Calculated properties

[PET-OMat-S (machine-learned potential)] CuCdSb (space group F-43m), lattice fixed to that of MgCuSb: longitudinal speed of sound in a polycrystal = 4.165 km/s, transverse speed of sound in a polycrystal = 1.982 km/s, elastic Debye temperature = 243.8 K
[r²SCAN] IrO2 (space group Pa-3): longitudinal speed of sound in a polycrystal = 6.468 km/s, transverse speed of sound in a polycrystal = 3.501 km/s, elastic Debye temperature = 545.7 K
[PET-OMat-S (machine-learned potential)] cubic perovskite SnPbO3 (space group Pm-3m): longitudinal speed of sound in a polycrystal = 5.316 km/s, transverse speed of sound in a polycrystal = 2.993 km/s, elastic Debye temperature = 410.7 K
[GGA-PBEsol] Ti (space group P6/mmm): longitudinal speed of sound in a polycrystal = 6.529 km/s, transverse speed of sound in a polycrystal = 3.650 km/s, elastic Debye temperature = 475.4 K [experiment: Ti (P63/mmc): transverse speed of sound 3.11 km/s (polycrystal, 293 K); Ti (hcp, P63/mmc): longitudinal speed of sound 6.067 km/s (polycrystal, textured rolled and annealed plate); Ti (phase not stated): Debye temperature 420 K (mostly from low-temperature calorimetry)]
[PET-OMAD-S (machine-learned potential)] cubic RbPbI3 (space group Pm-3m): longitudinal speed of sound in a polycrystal = 2.342 km/s, transverse speed of sound in a polycrystal = 1.187 km/s, elastic Debye temperature = 108.7 K
[PET-OMat-S (machine-learned potential)] ZnIr3N (space group Pm-3m): longitudinal speed of sound in a polycrystal = 4.481 km/s, transverse speed of sound in a polycrystal = 1.980 km/s, elastic Debye temperature = 278.8 K
[SevenNet-0+D3(BJ) (machine-learned potential)] PdK2F6 (space group Fm-3m): longitudinal speed of sound in a polycrystal = 3.388 km/s, transverse speed of sound in a polycrystal = 1.721 km/s, elastic Debye temperature = 228.3 K
[SevenNet-l3i5 (machine-learned potential)] L12 Ag3Au (space group Pm-3m): longitudinal speed of sound in a polycrystal = 3.345 km/s, transverse speed of sound in a polycrystal = 1.353 km/s, elastic Debye temperature = 173.9 K
[SevenNet-0 (machine-learned potential)] SnHgLu (space group F-43m): longitudinal speed of sound in a polycrystal = 2.622 km/s, transverse speed of sound in a polycrystal = 0.602 km/s, elastic Debye temperature = 68.52 K
[rigid-ion Morse (force field)] Fe4NiMgO8 (space group F-43m): longitudinal speed of sound in a polycrystal = 7.484 km/s, transverse speed of sound in a polycrystal = 3.746 km/s, elastic Debye temperature = 574.7 K
[PET-MAD-S 1.6 (machine-learned potential)] AlTa4Te4Se4 (space group F-43m): longitudinal speed of sound in a polycrystal = 3.141 km/s, transverse speed of sound in a polycrystal = 1.471 km/s, elastic Debye temperature = 167.1 K
[CHGNet 0.3.0 (machine-learned potential)] face-centered cubic Co: longitudinal speed of sound in a polycrystal = 4.475 km/s, transverse speed of sound in a polycrystal = 2.244 km/s, elastic Debye temperature = 339.5 K [experiment: Debye temperature 410 K (cubic); Co (P63/mmc): longitudinal speed of sound 5.73 km/s (298 K), transverse speed of sound 3.1 km/s (293 K)]